Compound	Space group	Case	Theory	Remark	Result
rhombohedral YNi₂CuGa₄	R3̄m, rhombohedral	(112̄0) surface plane, 10.1 Å thick film	DFT (PBEsol)	-	γ_surf 1.33 J m⁻²
tetragonal Hf₃Mn₂Ir	P4/mmm, tetragonal	(110) surface plane, 8.9 Å thick film	HSE06 hybrid DFT	-	vacuum work function 4.35 eV
rhombohedral NiGeO₃	R3̄, rhombohedral	(0001) surface plane, 4.5 Å thick film	r2SCAN+rVV10	-	ionization potential 5.67 eV
SnSi3Ge4	Fmm2	neutral Sn vacancy, 32-atom cell, from the pure elements	HSE06 hybrid DFT	doubtful: it includes the strain energy of another functional's geometry	E_form 3.17 eV
WRuCo2	P4/mmm	-	HSEsol	-	density of states N(E) averaged over approximately E_F ± 0.4 eV 0.312 states/eV per atom
GeSi2C2Sn	P63mc	Sb substituting for Sn, 1 in 8	DFT (PBEsol)	-	ΔE_sub 1.70 eV
AgMnO2	C2/m	(100) surface, 10.7 Å film	PET-OMat-S (machine-learned potential)	not the ground state	γ_surf 0.32 J m⁻²
monoclinic Mo₂N₃	Cm, monoclinic	Nᵢ× defect, cell size N_atoms = 30	HSE06 hybrid DFT	doubtful: the moment doesn't fit the electron count, so bands are partly filled on this k-mesh	net magnetic moment of the simulation cell (spin only) 1.25 Bohr magnetons; maximum site-projected spin moment 0.552 Bohr magnetons
monoclinic GeBiSbTe₄	P2, monoclinic	Sb_Bi× defect (site 1 of 2), 28-atom cell, chemical potentials of the pure elements	MACE-MPA-0 (machine-learned potential)	-	E_form 0.21 eV
tetragonal VMo₄GeSi₂	I4/mcm, tetragonal	(101) surface plane, 6.5 Å thick film	r2SCAN meta-GGA	-	average nearest-neighbour interatomic distance 2.527 angstrom; film thickness measured between the outermost atomic centers 5.300 angstrom; minimum interatomic distance 2.393 angstrom
tetragonal MnFeAl₂	I4̄m2, tetragonal	(100) surface plane, 3.6 Å thick film	PBEsol+DMFT	-	highest long-lived on-site d-electron moment in the paramagnetic (PM) phase 3.071 Bohr magnetons; highest instantaneous on-site magnetic moment of the d electrons 3.320 Bohr magnetons
ScHfTe4	P2/m	sheet, 3 layers	rVV10	-	vacuum work function 5.56 eV
monoclinic CuRuBr₆	C2/m, monoclinic	-	DFT-LDA	-	total magnetic moment per atom 0.12 Bohr magnetons per atom
trigonal LaCuIn	P31m, trigonal	Sn_In defect, substituted fraction x = 1/9	HSE06 hybrid DFT	-	density of states N(E) averaged over approximately E_F ± 0.4 eV 0.507 states/eV per atom
monoclinic CuBiO₂	C2/m, monoclinic	(010) surface plane, 7.2 Å thick film	HISS	-	CBM depth below vacuum 2.67 eV
MgRh5Zn4	P4/mmm	-	HSE06 hybrid DFT	-	density of states N(E) averaged over approximately E_F ± 0.2 eV 0.354 states/eV per atom
Ca3ZnO	R-3m	-	r2SCAN meta-GGA	-	density of states N(E) averaged over approximately E_F ± 0.4 eV 0.548 states/eV per atom
orthorhombic BeZnS₂	Pmc2₁, orthorhombic	(010) surface plane, 18.8 Å thick film	r2SCAN+D3(BJ)	-	ionization potential 6.23 eV
hexagonal YIr₆Ge₃Si	P6̄m2, hexagonal	Va_Ge× defect, cell size N_atoms = 33	r2SCAN+D3(BJ)+SOC	-	density of states N(E) averaged over approximately E_F ± 0.4 eV 0.429 states/eV per atom
Rb2WClBr5	I4mm	-	r2SCAN meta-GGA	-	a 7.435 angstrom; c-axis length 10.30 angstrom
Ir4Zn5	I4/mmm	(110) surface, 11.2 Å film	DFT (PBEsol)	-	density of states N(E) averaged over approximately E_F ± 0.2 eV 0.788 states/eV per atom
triclinic AgZnPS₃O	P1, triclinic	-	HSE06 hybrid DFT	-	cell volume per atom 20.8 Å³/atom
monoclinic NbMo₃S₃Se₅	Cm, monoclinic	Va_Mo× defect (next to 2 S and 4 Se), cell size N_atoms = 24	r2SCAN+rVV10	-	density of states N(E) averaged over approximately E_F ± 0.4 eV 0.452 states/eV per atom
orthorhombic Ba₂SrCl₆	Immm, orthorhombic	(110) surface plane, 8.2 Å thick film	HSE06 hybrid DFT	-	γ_surf 0.17 J m⁻²